* Sr4BiPO in I4mm, (100) surface, ending in Sr4BiPO over Sr4BiPO, from the bulk band edges: r2SCAN+rVV10 CBM depth below vacuum 2.09 eV
* SnCuF6(10-1) surface in P-1, #2, terminated by half a plane of F, with 2 F and CuSn beneath, from the bulk band edges: r²SCAN CBM depth below vacuum 6.87 eV